GaN in the flat-layer P6_3/mmc-type hexagonal structure (planarity imposed), with Be on 16.7% and Zr on 16.7% of cation sites, stress-free, one quasi-random Ga32Be8Zr8N48 cell by r²SCAN (remark: not checked against measurements) → energy relative to the wurtzite phase 293.1 meV per formula unit
a-InGaZnO (In:Ga:Zn = 1:2:1), Zn atom (with a share of the trapped electrons; neighbours O at 1.94, 1.97 and 2.00 Å; nearest metal Ga at 2.51 Å; 1.54 Å from the defect) at an O vacancy (charge 0; the missing O was bonded to 2 In and 1 Ga; nearest metals Zn at 1.5 Å, Ga at 1.8 Å, In at 2.2 Å, In at 2.4 Å and In at 3.7 Å) by LAK ΔSCF on r2SCAN geometries (remark: not checked against measurements; a learned potential made the glass) → core-level Zn 2p binding-energy shift (relative to its element's mean in the defect-free film) 0.22 eV
Cl in place of Si at the CSL interface of tetragonal MoSi$_2$(110) with body-centered cubic Ta(110), one solute atom per 1.06 nm², matched at 3:7 surface cells, rotated by 24.7°, Ta strained by 1.4% and -3.1% by r²SCAN (remark: not checked against measurements; an idealized interface, with no sites tried inside the Ta; the conductor would break within itself first) → free-surface segregation energy from a substitutional site in bulk MoSi2 (negative if bound) (solute on the MoSi2 fracture surface) -5.05 eV
a-InGaO (In:Ga = 1:1), O atom (neighbours Ga at 1.92 Å (which has 4 O), In at 2.15 Å (5 O), In at 2.25 Å (6 O), In at 2.34 Å (6 O); 3.96 Å from the defect) at an O vacancy (charge +2; the missing O was bonded to 1 In and 2 Ga; nearest metals Ga at 2.1 Å, In at 2.3 Å, Ga at 2.4 Å, Ga at 3.0 Å and In at 3.5 Å) by LAK ΔSCF on r2SCAN geometries (remark: not checked against measurements; a learned potential made the glass; without the cell's charged background, about 0.2 eV higher per unit of positive charge) → core-level O 1s binding-energy shift (relative to its element's mean in the defect-free film) 0.20 eV
ferroelectric orthorhombic HfO$_2$, F$_{O}$–La$_{Hf}$ center, charge +1, spin 1/2, on the O site with 3 Hf at a mean 2.10 Å, about C1 symmetry, nucleus: Hf with 7 O at 2.02 to 2.26 Å, 2.1 Å from the atom with the most spin by r2SCAN on HSE06 geometries (remark: a lower, rearranged state exists; the electron may be partly the host's own; the isotropic part lacks core polarization) → isotropic ¹⁷⁷Hf hyperfine coupling a -21.7 MHz, axial ¹⁷⁷Hf hyperfine coupling b (A∥ = a + 2b) -0.80 MHz
a-GaZnO (Ga:Zn = 1:1), O atom (neighbours Ga at 1.86 Å (which has 5 O), Ga at 1.88 Å (4 O), Zn at 2.03 Å (5 O); 3.64 Å from the defect) at interstitial H (charge -1; as H on metal; nearest metals Zn at 1.6 Å, Zn at 1.8 Å, Ga at 3.1 Å, Ga at 3.2 Å and Zn at 3.3 Å) by LAK on r2SCAN geometries (remark: such values missed their lab check; a learned potential made the glass; usually not the lowest form at this charge) → quadrupole coupling C_Q of ¹⁷O 4.68 MHz, field-gradient asymmetry η 0.53
trigonal Te in P3$_1$21, #152, Au$_{i}$ center, with the pure elements as reservoirs by rev-vdW-DF2 with HSE06 band edges (remark: an unsure finite-size correction; a lower state may be missing; not checked against measurements) → formation energy with Fermi level in mid gap 0.96 eV, most stable charge with Fermi level in mid gap 1 e
the gas-phase protolysis HfF3I + HI → HfF2I2 + HF by transition-state theory with Eckart tunneling on PBE0-D3(BJ)//ωB97X-D3(BJ) (remark: the same calculation in ωB97M-V missed its lab check on rates) → log10 of the rate constant in cm³ molecule⁻¹ s⁻¹ (100 °C, high-pressure limit) -17.2, log10 of the rate constant in cm³ molecule⁻¹ s⁻¹ (200 °C, high-pressure limit) -16.3, log10 of the rate constant in cm³ molecule⁻¹ s⁻¹ (300 °C, high-pressure limit) -15.8, log10 of the rate constant in cm³ molecule⁻¹ s⁻¹ (400 °C, high-pressure limit) -15.3